Calculated properties

crystal, symmetry, system, functional, average outward displacement of the defect's nearest neighbors [Å], greatest distance moved by any host atom [Å]
Hf5Co2Sb, "Fmmm, no. 69", "neutral Hf-on-Co antisite defect, simulation box of 32 atoms", r2SCAN, 0.165, 0.349